Computed values

crystal  symmetry  case  theory  N(E) within ~0.4 eV of E_F [states/eV per atom]
TiWAlC  #187  neutral Al-site vacancy (next to 6 Al and 6 W), 32-atom host supercell  DFT-PBEsol  0.445